crystal  case  functional  length of the shortest adsorbate-to-surface P-Zr bond [angstrom]  largest Δd(P-H) on adsorption [angstrom]
PH3 on the fluorinated (001) surface of monoclinic ZrO2 carrying 7.5 bridging F atoms per nm²  coverage 0.93 per nm², intact  r2SCAN+rVV10  2.88  -0.011